Calculated properties

At the DFT (r2SCAN) level, rhombohedral Ga₄AlN₂P₃ [R3m, #160] shows a density of states within about 0.4 eV of the Fermi level of 0.049 states/eV per atom. According to hybrid DFT (HSE06), a (101̄0) slab of trigonal La₂Pd₆Zn [P3̄m1, #164] (9.9 Å thick) has a calculated band gap of 0.0 eV. According to DFT-PBEsol, N substituting for Ge (site 2 of 7) in SnGe11 [R3] (1 in 44) has a substitution energy of 2.1 eV. According to MACE-MPA-0 (machine-learned potential), the (110) surface of RhAsS [P213] (12.2 Å film) has a surface energy of 1.4 J/m2. At the DFT-PBEsol level, the (0001) surface of Ti4Co3 [P63/m] (8.4 Å film) shows a work function of 4.1 eV. According to TPSSh, triclinic Hg₆SSe₂Te₃ [P1, #1] (remark: doubtful) has a calculated widest gap near the Fermi level of 0.272 eV and a calculated gap between filled and empty levels of 0.272 eV. At the DFT (r2SCAN) level, orthorhombic Cu₅AuAg₂In₆Sn₂ [Fmm2, #42] shows a density of 9.002 g/cm³, a mean distance to the nearest neighbour of 2.677 Å, a lattice constant a of 7.117 Å, a lattice constant b of 8.543 Å, a lattice constant c of 20.11 Å and a mean distance from Au to its 9 nearest neighbours of 2.826 Å. At the DFT-PBEsol level, MgLa2Co2 [C2/m] (remark: doubtful: it relaxed to a cell whose proportions differ from the given one's by over 8%) shows a formation energy of 0.0 eV/atom. At the HISS level, a (100) slab of orthorhombic LaYO₃ (12.1 Å thick) shows a calculated smallest direct gap of 5.048 eV. According to PET-OMAD-S (machine-learned potential), a (001) slab of cubic Na₃NbSe₄ [I4̄3m, #217] (11.0 Å thick) has a surface energy of 0.2 J/m2. According to DFT (r2SCAN), gallium on the aluminum site (site 2 of 2) in tetragonal MnFeAl₂ [I4̄m2, #119] (1 in every 18 substituted) has a density of states within about 0.4 eV of the Fermi level of 0.490 states/eV per atom, a spin polarisation near the Fermi level of -56.51 %, a net spin moment of the cell of 48.34 μB and a largest spin moment on one atom of 3.198 μB. According to SOGGA, a neutral indium monovacancy in trigonal Ti₆In₂N [P3̄m1, #164] (27-atom host supercell) has a density of states within about 0.4 eV of the Fermi level of 1.270 states/eV per atom. According to DFT-PBEsol, a (112̄0) slab of hexagonal Zr₂PtPdGa₂ [P6̄m2, #187] (6.7 Å thick) has a work function of 4.6 eV. At the hybrid DFT (HSE06) level, a (110) slab of cubic TiV₂Ir [F4̄3m, #216] (4.3 Å thick) shows a calculated band gap of 0.0 eV. According to DFT (LDA), a sheet of MgGe2I6 [C2/m] (2 layers) has an ionization energy of 6.0 eV. At the DFT-PBEsol level, monoclinic Au₄Cu₂LiZn₂ [C2/m, #12] shows a density of states within about 0.4 eV of the Fermi level of 0.264 states/eV per atom, a highest zone-centre vibration of the computed cell of 417.2 cm⁻¹ and an energy of mixing from Au4Cu2Zn3 and Au4Cu2Li3 in the C2/m structure of -9.761 meV/atom.